With r2SCAN+rVV10, we obtain for the reaction AsH3(g) + H* → AsH2* + H2(g) (exchange with a surface group; the two bonds swap partners) at a surface Ge atom on Ge(110)-H surface (surface cell area 1.36 nm²) a d(As–Ge) at the TS (bond formed) of 3.00 Å, a d(H–H) at the TS (bond formed) of 0.90 Å, a TS bond length of the As–H bond that is cleaved of 1.87 Å, a TS bond length of the Ge–H bond that is cleaved of 1.92 Å and a lower bound on the imaginary mode frequency at the first-order saddle point of 765 cm⁻¹.